Computed values

When a neutral C vacancy (next to 6 Zr) in ZrHfC2 (P-3m1) (36-atom supercell) is calculated with r²SCAN, the average displacement of first-nearest-neighbor atoms away from the defect site is 0.108 Å and the largest displacement magnitude among host-lattice atoms is 0.108 Å.

When a neutral Se vacancy (next to 1 Ge, 2 In and 1 Sn) in SnGeIn4Se8 (R3m) (28-atom cell) is calculated with PBEsol, the average displacement of first-nearest-neighbor atoms away from the defect site is 0.043 Å and the largest displacement magnitude among host-lattice atoms is 0.550 Å.

We ran r²SCAN on a neutral Mg vacancy in Zr3MgN (Pm-3m) (35-atom supercell) and found that its average displacement of first-nearest-neighbor atoms away from the defect site is 0.000 Å and its largest displacement magnitude among host-lattice atoms is 0.021 Å.

When a neutral In vacancy in InPdTiMg (P4mm) (32-atom supercell) is calculated with r²SCAN, the average displacement of first-nearest-neighbor atoms away from the defect site is -0.054 Å and the largest displacement magnitude among host-lattice atoms is 0.108 Å.

When a neutral Ga-on-In antisite in Ga3InN4 (P-4m2) (32-atom supercell) is calculated with r²SCAN, the average displacement of first-nearest-neighbor atoms away from the defect site is -0.155 Å and the largest displacement magnitude among host-lattice atoms is 0.156 Å.

We ran r²SCAN on a neutral Si vacancy (site 4 of 7) in Ge3Si7C2 (Cm) (36-atom supercell) (remark: doubtful: the result may have an error that comes from the set-up or the analysis) and found that its average displacement of first-nearest-neighbor atoms away from the defect site is 0.304 Å.

We ran r²SCAN+D3(BJ) on a neutral Ca vacancy (site 1 of 2) in Ca3Sb2S4Te2 (C2/m) (33-atom supercell) and found that its average displacement of first-nearest-neighbor atoms away from the defect site is 0.135 Å and its largest displacement magnitude among host-lattice atoms is 0.189 Å.

We ran r²SCAN on a neutral Ag-on-Pt antisite in Mo9Pt2Ag (P2/m) (24-atom cell) and found that its average displacement of first-nearest-neighbor atoms away from the defect site is 0.011 Å and its largest displacement magnitude among host-lattice atoms is 0.014 Å.

When a neutral Ga vacancy (site 2 of 6) in Al2Ga6N5P3 (Pm) (32-atom supercell) is calculated with r²SCAN, the average displacement of first-nearest-neighbor atoms away from the defect site is 0.261 Å and the largest displacement magnitude among host-lattice atoms is 0.323 Å.

When a neutral O vacancy (4-fold site) in NaO2Br (P2_1/c) (32-atom supercell) is calculated with r²SCAN, the average displacement of first-nearest-neighbor atoms away from the defect site is -0.251 Å and the largest displacement magnitude among host-lattice atoms is 0.423 Å.

We ran r²SCAN on a neutral Ca-on-Ir antisite in CaIrCoSi2 (I-4m2) (25-atom cell) and found that its average displacement of first-nearest-neighbor atoms away from the defect site is 0.235 Å and its largest displacement magnitude among host-lattice atoms is 0.239 Å.

We ran r²SCAN+rVV10 on a neutral Ni-on-vanadium antisite in V2NiF12 (P-1) (45-atom supercell) and found that its average displacement of first-nearest-neighbor atoms away from the defect site is 0.001 Å and its largest displacement magnitude among host-lattice atoms is 0.125 Å.

We ran r²SCAN on a neutral Nb-on-Mg antisite in Pt2NbMg (P4/mmm) (32-atom supercell) and found that its average displacement of first-nearest-neighbor atoms away from the defect site is -0.003 Å and its largest displacement magnitude among host-lattice atoms is 0.055 Å.

When a neutral Se vacancy (site 6 of 7) in Pt2Ti2Se7Te (Pm) (24-atom supercell) is calculated with r²SCAN+rVV10, the average displacement of first-nearest-neighbor atoms away from the defect site is 0.031 Å and the largest displacement magnitude among host-lattice atoms is 0.058 Å.

When a neutral Ru-on-Al antisite in AlGaPdRu (Pmmm) (32-atom supercell) is calculated with r²SCAN, the average displacement of first-nearest-neighbor atoms away from the defect site is 0.048 Å and the largest displacement magnitude among host-lattice atoms is 0.080 Å.

When a neutral Hf vacancy in PdHfGe (P6_3mc) (36-atom supercell) is calculated with r²SCAN, the average displacement of first-nearest-neighbor atoms away from the defect site is -0.037 Å and the largest displacement magnitude among host-lattice atoms is 0.188 Å.